{"compound": "Au6In2Sn", "space_group": "C2/m", "method": "DFT-PBEsol", "computed band gap [eV]": 0.00}
{"compound": "RbSeO2F", "space_group": "P21/m", "method": "SevenNet-0 (machine-learned potential)", "remark": "without LO-TO splitting", "highest-frequency Γ mode without LO–TO splitting [cm⁻¹]": 850}
{"compound": "MoCo2", "space_group": "I41/amd", "method": "DFT-PBEsol", "atomic volume [Å^3/atom]": 11.6}
{"compound": "SrPt3B", "space_group": "P4mm", "method": "PET-OMat-S (machine-learned potential)", "bulk modulus K [GPa]": 145}
{"compound": "MgGa2Te4", "space_group": "P-42m", "method": "PET-MAD-S 1.6 (machine-learned potential)", "atomic volume [Å^3/atom]": 32.5}
{"compound": "TiAgCo2", "space_group": "P4/mmm", "method": "DFT (r2SCAN)", "remark": "doubtful", "net magnetization [μ_B/atom]": 0.23}
{"compound": "Ti2Ir2Co2ZnAl", "space_group": "P-4m2", "method": "DFT (r2SCAN)", "density of electronic states g(E) within roughly 0.2 eV on either side of the Fermi level [states/eV per atom]": 0.316, "near-E_F spin polarization [%]": 70.72, "Hill shear modulus [GPa]": 83.74, "E_Hill [GPa]": 220.5, "C11 [GPa]": 344.2, "C12 [GPa]": 89.37}
{"compound": "Mg6Se5S", "space_group": "P-62m", "method": "hybrid DFT (HSE06)", "computed smallest direct gap [eV]": 3.487}